Q: What does DFT-LDA give for BiScO<sub>3</sub> perovskite (sp. gr. R3c, zero applied stress, pseudo-cubic basis with c ≥ b ≥ a) (remark: not checked against measurements; the cell is polar, so this may be a frozen ferroelectric's response)?
A: The P<sub>ionic</sub> from formal oxidation states is 70.5 μC cm⁻².

Q: What does DFT-LDA give for Ce-substituted perovskite SrTiO<sub>3</sub> (1 Ce on Ti sites per 4 formula units) (stress-free, space group P1, pseudocubic axes a ≤ b ≤ c) (remark: not checked against measurements; the cell is polar, so this may be a frozen ferroelectric's response; omits the quantum motion that keeps real SrTiO3 non-polar; includes local shifts around the defects)?
A: The P<sub>ionic</sub> from formal oxidation states is 23.3 μC cm⁻².

Task: estimate the DFT-LDA result for a superlattice built from repeated rutile TiO<sub>2</sub>/ZrO<sub>2</sub> (110) bilayers (3 and 1 cation planes in turn, stress-free, space group P1, the ideal rutile cell's axes a ≤ b) (remark: not checked against measurements; the rutile cell can't hold a distortion that may lower it; functionals give different space groups; the cell is polar, so this may be a frozen ferroelectric's response; undoped rutile TiO2 comes out much too soft).
Answer: P<sub>ionic</sub> from formal oxidation states 5.8 μC cm⁻²

Task: estimate the r2SCAN+rVV10 result for rutile-structured TiO<sub>2</sub> ((100) film strained 50% of the way to the lattice of RhO2, space group Pnn2, the ideal rutile cell's axes) (remark: not checked against measurements; functionals disagree on whether it's polar; the cell is polar, so this may be a frozen ferroelectric's response; undoped rutile TiO2 comes out much too soft).
Answer: P<sub>ionic</sub> from formal oxidation states 10.4 μC cm⁻²